DFT results

GaAl5P5As in Pm, Te(P) (site 1 of 5), 1 in 10 by HSE06 => computed largest spacing between adjacent energy levels near the Fermi level 1.618 eV, computed ε(lowest unoccupied) − ε(highest occupied) 0.000 eV